## amorphous InGaZnO4 (cooled at 3 K/ps), O atom (bonded to 1 In, 1 Ga and 1 Zn; 3.03 Å from the defect) at interstitial H (charge -1; as H on metal; nearest metals Ga at 1.6 Å, Zn at 2.0 Å, Ga at 2.7 Å, Ga at 2.8 Å and Zn at 3.0 Å)
r2SCAN results
remark: such values missed their lab check; a learned potential made the glass; usually not the lowest form at this charge
quadrupole coupling C_Q of ¹⁷O: 4.49 MHz
field-gradient asymmetry η: 0.67